{"formula": "Ru(CH2CHCHCH2)(ads) → Ru(CH2CHCHCH)(ads) + H(ads) on Ru(0001) at an O precoverage of 11.8 nm⁻²", "case": "surface cell area 1.02 nm²", "xc": "r2SCAN+rVV10//rev-vdW-DF2", "remark": "the same calculation in rev-vdW-DF2 missed its lab check on clean surfaces' barriers; the barrier may be too high, as the path starts above the reactants' lowest state", "activation barrier from the adsorbed reactant [eV]": 1.31, "reverse activation barrier from the separately adsorbed products [eV]": 0.47}